When tetragonal RuCoSnAl (P4mm) (+2% biaxial strain in the (001) plane) is calculated with r²SCAN, the DOS near EF (about ±0.2 eV) is 0.289 states/eV per atom, the degree of spin polarisation around EF is 9.96 % and the largest local spin magnetic moment μ_spin is 0.902 Bohr magnetons.

We ran r²SCAN on tetragonal PbSi3 (P-4m2) and found that its DOS near EF (about ±0.2 eV) is 0.039 states/eV per atom.

We ran PBEsol on trigonal HfTiNbN3 (P3m1) (-0.8% biaxial strain in the (0001) plane) and found that its DOS near EF (about ±0.2 eV) is 0.398 states/eV per atom, its strain-induced change in total energy is 2.011 meV per atom and its mean in-plane stress σ∥ (positive = tensile) is -3.686 GPa.

When cubic PtNiSi (F-43m) is calculated with PBEsol, the DOS near EF (about ±0.2 eV) is 0.593 states/eV per atom and the average electron speed at the Fermi level is 6.796 10⁵ m/s.